Q: What does revPBE give for Se [Pbam, orthorhombic] (remark: doubtful: it includes the strain energy of another functional's geometry)?
A: The E − E(C2/m) is 2.97 meV/atom.